4H-silicon carbide (space group P6$_3$mc), $\mathrm{H_{i}}$ diffusion, 1- charge state | r²SCAN | migration barrier in the (0 0 1) plane 2.46 eV | activation barrier for 3D migration (upper bound) 3.06 eV
magnesium niobate (space group P4$_2$/mnm), (001) surface, terminated by a half-occupied layer of MgO$_2$ over NbO$_2$, from the bulk band edges | r²SCAN | valence band maximum below the vacuum level 5.91 eV
Au$_3$K$_3$Sb$_2$ (space group R$\bar{3}$m), $\mathrm{Co_{Au}}$ | r2SCAN+rVV10 with HSE06 band edges | no. of unpaired electrons for defect charge +1 3 | no. of unpaired electrons for defect charge 0 2
RhSc$_3$C$_4$ (space group C2/m), (001) surface, terminated by Rh over Sc | r²SCAN | work function Φ 3.67 eV